Simulation summary

compound; system; method; remark; result
O vacancy in the vicinity of the a-InGa3Zn2O8/a-Al2O3 interface; 1.3 Å into the amorphous Al2O3 from interface 2, total charge +1, reaction: H in the O vacancy → the vacancy + H on a nearby anion; HSE06 + transition-state theory with a kT/h prefactor; "one path at one site in one model; not checked against measurements"; "log10 of the forward rate constant (s⁻¹) from the ZPE-corrected barrier at 125 °C -9.3; log10 of the forward rate constant (s⁻¹) from the ZPE-corrected barrier at 400 °C 0.0; log10 k_r (s⁻¹, ZPE-corrected, T = 125 °C) 3.5; log10 k_r (s⁻¹, ZPE-corrected, T = 400 °C) 7.6"
an O vacancy near the interface of Al2O3 on GaN(0001); 0.8 Å into the amorphous Al2O3 from interface 1, the Ga face, (0001), of GaN against Al2O3, total charge 0, reaction: the O vacancy + H2 → 2 H on its cations; HISS + transition-state theory with a kT/h prefactor; "one path at one site in one model; not checked against measurements"; "log10 of the forward rate constant (s⁻¹) from the ZPE-corrected barrier at 125 °C -2.8; log10 of the forward rate constant (s⁻¹) from the ZPE-corrected barrier at 400 °C 3.9; log10 k_r (s⁻¹, ZPE-corrected, T = 125 °C) -15.8; log10 k_r (s⁻¹, ZPE-corrected, T = 400 °C) -3.9"
O vacancy near the interface of SiO2 on relaxed Si0.25Ge0.75(001); 0.1 Å into the Si0.25Ge0.75 from interface 1, total charge 0, reaction: Si-Si + H2 → Si-H + H-Si; r2SCAN + transition-state theory with a kT/h prefactor; "one path at one site in one model; the reactants have a lower arrangement; not checked against measurements"; "log10 of the forward rate constant (s⁻¹) from the ZPE-corrected barrier at 125 °C -5.1; log10 of the forward rate constant (s⁻¹) from the ZPE-corrected barrier at 400 °C 2.5"
As DB (AsGaIn back-bonded) near Al2O3/In0.5Ga0.5As(001) with As termination; 1.3 Å into the In0.5Ga0.5As from interface 1, the upper As-terminated (001) face of In0.5Ga0.5As against Al2O3, total charge 0, reaction: As• + H2 → As-H + H; LC-ωPBE + transition-state theory with a kT/h prefactor; "one path at one site in one model; the dangling bond's spin starts on another atom; the released atom ends up bonded, not free; the reactants have a lower arrangement; not checked against measurements"; "log10 of the forward rate constant (s⁻¹) from the ZPE-corrected barrier at 125 °C -1.7; log10 of the forward rate constant (s⁻¹) from the ZPE-corrected barrier at 400 °C 4.5"